{"compound": "amorphous multicomponent oxide with In, Ga and Zn cations in a mole ratio of 4:2:3", "system": "O atom (bonded to 1 In, 1 Ga and 1 Zn; 2.71 Å from the defect) at an O vacancy holding two H (charge 0; as two H on metals; the missing O was bonded to 3 In and 1 Zn; nearest metals Zn at 2.1 Å, In at 2.2 Å, In at 2.3 Å, In at 2.5 Å and Zn at 3.1 Å)", "method": "DFT-r2SCAN", "remark": "not checked against measurements; a learned potential made the glass; with the core hole its sign may differ", "initial-state ΔBE(O 1s) vs. the O mean in the defect-free film [eV]": -0.12, "O 1s binding energy shift without final-state effects, relative to the same atom in the absence of the defect [eV]": -0.23}
{"compound": "clean stepped Si(001)-2×1 with rebonded SB steps", "system": "reaction PH3(g) → PH2* + H* (dissociative adsorption) at two neighbouring rebonded atoms at a step's foot (bare Si and bare Si), 4.73 nm² supercell", "method": "r2SCAN+rVV10", "remark": "a structure isn't fully relaxed; other bonds change too; the steps were kept buckled, though a level form with spins is lower in some methods", "ΔE_ZPE of the product state, referenced to the separated reactants [eV]": 0.07}
{"compound": "(-311) twin boundary in monoclinic HfO2", "method": "DFT-r2SCAN", "remark": "not checked against measurements", "grain boundary energy per unit area [J/m²]": 1.173, "grain boundary expansion (excess volume per unit area) [angstrom]": -0.08}
{"compound": "gas-phase reaction B(OtBu)3 + H2S → B(OtBu)2(SH) + tBuOH", "method": "CCSD(T)//PBE0-D3(BJ)", "remark": "not checked against measurements", "reaction enthalpy at 298 K [kJ mol⁻¹]": 69.7}
{"compound": "gas-phase dissociative electron attachment e⁻ + APTES → CH3CH2OSi(CH2CH2CH2)(OCH2CH3)2 + NH2⁻", "system": "parent molecule: (3-aminopropyl)triethoxysilane", "method": "PBE0-D3(BJ)//ωB97X-D3(BJ)", "remark": "not checked against measurements", "thermodynamic threshold energy at 0 K [eV]": 3.00}
{"compound": "the reaction SiCH2CHCH2* → CH2CHCH2* + Si* on Si-terminated MnP-type RhSi(011) (axes b < a < c)", "method": "harmonic transition-state theory on r2SCAN+rVV10//rev-vdW-DF2", "remark": "the same calculation in rev-vdW-DF2 missed its lab check on barriers; no saddle was found on the path", "base-10 logarithm of the forward reaction rate constant in s⁻¹ at 200 °C": 10.0, "base-10 logarithm of the forward reaction rate constant in s⁻¹ at 300 °C": 10.8, "base-10 logarithm of the forward reaction rate constant in s⁻¹ at 400 °C": 11.3, "log10 of the backward rate constant in site⁻¹ s⁻¹ at 300 °C and unit coverages": 10.7}
{"compound": "polar orthorhombic (Pca21) Hf0.5Zr0.5O2", "system": "(101) film at +3% biaxial strain, one quasi-random Hf16Zr16O64 cell, single domain, axis 1 the long one and 3 along the polarization as counted from fluorite", "method": "r2SCAN+rVV10", "remark": "not checked against measurements", "31 component of the piezoelectric stress tensor e [C/m²]": -3.95, "32 component of the piezoelectric stress tensor e [C/m²]": -2.50, "15 component of the piezoelectric stress tensor e [C/m²]": -0.46, "24 component of the piezoelectric stress tensor e [C/m²]": 0.73}
{"compound": "amorphous multicomponent oxide with In, Ga and Zn cations in a mole ratio of 3:1:2", "system": "In atom (bonded to 5 O; to 6 O without the defect; 3.77 Å from the defect) at interstitial H (charge +1; as a hydroxyl; nearest metals Zn at 2.4 Å, In at 2.5 Å, Ga at 2.6 Å, Ga at 2.9 Å and In at 2.9 Å)", "method": "DFT-r2SCAN", "remark": "such values missed their lab check, which had only other elements; a learned potential made the glass; includes a lasting rearrangement of the glass", "¹¹⁵In C_Q [MHz]": -219, "EFG asymmetry parameter η": 0.58}
{"compound": "a shorted capacitor of wurtzite Al0.75Sc0.25N (0001) between Si-ended CoSi2(111) electrodes", "system": "8 cation planes thick, ordered alloy with zigzag chains of the rarer cation, fluorite-type CoSi2 strained to fit the film, abrupt single-domain model", "method": "r2SCAN+rVV10", "remark": "the same calculation in HSE06 missed its lab check; an electrode reconstructed", "electron injection barrier at the electrode from which the polarization points away [eV]": 1.44, "conduction-band offset from the electrode Fermi level (P toward the interface) [eV]": 1.92, "Φp (P pointing away from the interface) [eV]": 2.70, "depth of the valence-band maximum below the electrode Fermi level (P toward the interface) [eV]": 2.22}
{"compound": "antipolar o-ZrO2 (Pbca) with 6.25% Gd cation substitution compensated by 1.56% vacancies on the O sublattice", "system": "epitaxially strained to the (001) plane of the polar phase at -3% biaxial strain, in its own lowest-energy orientation, single Zr30Gd2O63 SQS", "method": "r2SCAN+rVV10", "remark": "not checked against measurements", "energy above the polar Pca2_1 film [meV per formula unit]": -80.6}
{"compound": "Heusler SnNi2Mg", "method": "RPBE", "unit-cell edge length a [angstrom]": 6.243, "expt.": "a = 6.1 Å (L2_1)"}
{"compound": "gas-phase reaction SiF4 + NH3 → SiF3(NH2) + HF", "method": "transition-state theory on r2SCAN-D4//PBE0-D3(BJ)", "remark": "not checked against measurements; the barrier from the reactants' complex may be much higher", "log10(k′/s⁻¹), with k′ the pseudo-first-order rate constant at 100 Pa co-reactant and 200 °C": -7.4, "log10(k′/s⁻¹), with k′ the pseudo-first-order rate constant at 100 Pa co-reactant and 300 °C": -5.5, "log10(k′/s⁻¹), with k′ the pseudo-first-order rate constant at 100 Pa co-reactant and 400 °C": -4.2}